RbTlTiO3 [Cmcm] / r²SCAN+rVV10 / net magnetic moment μ 0.00 μB per atom
hexagonal SrPd2Zn3 [P6/mmm, #191] / r²SCAN+rVV10 / net magnetic moment μ 0.00 μB per atom
tetragonal CoGa3 [P4_2/mnm, #136] / revTPSS / net magnetic moment μ 0.00 μB per atom
rhombohedral Sr3Ta2O8 [R-3m, #166] / r2SCAN meta-GGA / net magnetic moment μ 0.00 μB per atom
cubic ZnSc2O4 [Fd-3m, #227] / r²SCANh / net magnetic moment μ 0.00 μB per atom
trigonal Zr6N [P-31m, #162] / r2SCAN meta-GGA / net magnetic moment μ 0.00 μB per atom
tetragonal Y4TiN5 [I4/mmm, #139] / r2SCAN meta-GGA / net magnetic moment μ 0.00 μB per atom
tetragonal FeCo5Al4 [P4/mmm, #123] / r2SCAN meta-GGA / net magnetic moment μ 0.56 μB per atom
tetragonal Al2SnTe [I-42d, #122] / HSE06+D3 / net magnetic moment μ 0.00 μB per atom
wurtzite BeO / HSEsol / net magnetic moment μ 0.00 μB per atom
trigonal FeCoSi [P-3m1, #164] / r2SCAN meta-GGA / net magnetic moment μ 1.00 μB per atom
cubic ZnIn5S8 [F-43m, #216] / r2SCAN meta-GGA / net magnetic moment μ 0.00 μB per atom
Ca4Au5Ge3 [Cm] / r2SCAN meta-GGA / net magnetic moment μ 0.00 μB per atom
La5Te7 [C2/m] / r²SCAN+rVV10 / net magnetic moment μ 0.00 μB per atom
Hf3B4 [Immm] / vdW-DF3-opt2 / net magnetic moment μ 0.00 μB per atom
YMn2O5 [Pbam] / r²SCAN+U / net magnetic moment μ 0.00 μB per atom
tetragonal Tl2CdGeS4 [I-42m, #121] / HSE06 hybrid DFT / net magnetic moment μ 0.00 μB per atom
orthorhombic LiCuCO3 [Ibca, #73] / HSE06 hybrid DFT / net magnetic moment μ 0.00 μB per atom
monoclinic Mg2ZnTe3 [Cc, #9] / r²SCAN+rVV10 / net magnetic moment μ 0.00 μB per atom
rhombohedral La4Ti2SnO12 [R-3, #148] / r2SCAN meta-GGA / net magnetic moment μ 0.00 μB per atom
cubic ScF3 [Pm-3m, #221] / r2SCAN meta-GGA / net magnetic moment μ 0.00 μB per atom
tetragonal BaSrTi2O6 [P4mm, #99] / r²SCANh / net magnetic moment μ 0.00 μB per atom
orthorhombic CaFe3O5 [Cmcm, #63] / r²SCAN+U / net magnetic moment μ 0.00 μB per atom
orthorhombic ScNbB3 [Cmcm, #63] / r2SCAN meta-GGA / net magnetic moment μ 0.00 μB per atom
tetragonal Ta8Mo [I4/mmm, #139] / r2SCAN meta-GGA / net magnetic moment μ 0.00 μB per atom
HgIn4Te3 [P-43m] / HSEsol / net magnetic moment μ 0.00 μB per atom
orthorhombic Mg2Co5B4 [Fmmm, #69] / r2SCAN meta-GGA (remark: the magnetic order is undecided) / net magnetic moment μ 0.07 μB per atom
orthorhombic Sc3GaS [Pnma, #62] / r2SCAN meta-GGA (remark: the magnetic order is undecided) / net magnetic moment μ 0.14 μB per atom
double perovskite Sr2LuRuO6 / r2SCAN meta-GGA / net magnetic moment μ 0.00 μB per atom
Sc3OsC4 [Immm] / r2SCAN meta-GGA / net magnetic moment μ 0.00 μB per atom
orthorhombic CsNdHgTe3 [Cmcm, #63] / r²SCAN+rVV10 (remark: 4f moments left out) / net magnetic moment μ 0.00 μB per atom
tetragonal Sc2TiIr5B2 [P4/mbm, #127] / r²SCAN+rVV10 / net magnetic moment μ 0.00 μB per atom